Simulation summary

rhombohedral cesium germanium bromide [No. 160] / r2SCAN+rVV10 / formation energy -1.24 eV/atom
Si2CO6 [P42/mnm] / r2SCAN+rVV10 / volume 13.8 Å³/atom
orthorhombic V₄As₃ [No. 63], spin polarization neglected / r2SCAN / formation energy -0.55 eV/atom
monoclinic Sr₃NiO₅ [No. 12] / r2SCAN+U / volume 15.7 Å³/atom
orthorhombic MnTiTe₂ [No. 60] / r2SCAN+rVV10 / magnetic moment 0.00 μB/atom
trigonal LiSr₆Ca₄Cr₆O₂₆ [No. 147] / r2SCAN (remark: the magnetic order is undecided) / largest atomic moment 0.64 μB / magnetisation 0.09 T / size of the spin polarisation at Fermi level 100 % / lead of parallel spins over the best other order 1 meV per magnetic atom
triclinic TaVS₆ [No. 2], (010) face / r2SCAN (remark: perhaps lowered by a distortion) / surface energy 0.11 J/m2
tetragonal BaZrN₂ [No. 129] / r2SCAN / volume 18.3 Å³/atom
tetragonal Mo5Si3 [I4/mcm] / r2SCAN / density 8.23 g/cm³ / energy above competing phases -28 meV/atom / cohesive energy 5.67 eV/atom / states at Fermi level 0.50 per eV per atom [experiment: density 8.1 g/cm³ (tetragonal)]
cubic Ni₂FeSn [No. 225] / r2SCAN / magnetic moment 0.00 μB/atom
Mg3MoN4 [C2/m] / r2SCAN / calculated band gap 2.20 eV
rhombohedral Fe₅GeSi₄ [No. 166], double counting: fixed, bands: pbesol, kelvin: 600 / PBEsol+DMFT at 600 K with a fixed double counting, paramagnetic / paramagnet's gap by DMFT 0.0 eV / mass enhancement by DMFT 1.35 / electronic heat capacity coefficient γ by DMFT, per formula unit 6.7 mJ/(mol K²) / paramagnet's largest lasting local moment along one axis by DMFT 0.13 μB / largest instantaneous local moment along one axis by DMFT 1.60 μB
trigonal LiBeSc₅V₂N₈ [No. 156] / r2SCAN / largest atomic moment 1.40 μB / magnetisation 0.00 T / size of the spin polarisation at Fermi level 0.00 % / lead of parallel spins over the best other order -94 meV per magnetic atom
Mg2SeBr2 [R-3m] / HSE06 / calculated band gap 4.02 eV
chalcopyrite MgSiAs2 [I-42d] / r2SCAN / magnetic moment 0.00 μB/atom
tetragonal MnAs₂O₄ [No. 135] / r2SCAN / largest atomic moment 4.11 μB / magnetisation 0.00 T / lead of parallel spins over the best other order -75 meV per magnetic atom
Cs2TlMnICl5 [P4/mmm] / HSE06 / calculated band gap 0.00 eV
rhombohedral Cr₂ReC [No. 166] / r2SCAN / bulk modulus 272 GPa
monoclinic La₂CuNiO₅ [No. 12] / r2SCAN+U / volume 13.0 Å³/atom
rhombohedral CrSiO₄(TeO₃) [No. 166] / r2SCAN+rVV10 / volume 14.4 Å³/atom
hexagonal ScFeGe [No. 189], spin polarization neglected / r2SCAN / volume 15.0 Å³/atom
tetragonal ordered In₀.₅Al₀.₅Bi [No. 129] / r2SCAN+rVV10 / volume 29.5 Å³/atom
Ca7Ni13 [Cmcm] / r2SCAN / volume 15.7 Å³/atom
CuAu-ordered In₀.₅Al₀.₅As / r2SCAN+rVV10 / formation energy -0.47 eV/atom